{"formula": "c-Si", "case": "H–C complex (Hᵢ–Cᵢ), charge 0, spin 1/2, about C1 symmetry, nucleus: Si with 4 Si at 2.36 to 2.43 Å, 5.69 Å from the atom with the most spin", "xc": "HSE06", "remark": "the isotropic part lacks core polarization", "isotropic part of the ²⁹Si hyperfine tensor [MHz]": -70.5, "²⁹Si anisotropic HFCC A_aniso (A∥ = A_iso + 2A_aniso) [MHz]": -4.76}